Within DFT (r2SCAN), Zr3SiC (space group Cmcm) is found to have an orbital-resolved DOS at EF for Zr 4d (eV⁻¹ per Zr atom) of 0.71, an orbital-resolved DOS at EF for Si 3p (eV⁻¹ per Si atom) of 0.18 and an orbital-resolved DOS at EF for C 2p (eV⁻¹ per C atom) of 0.088.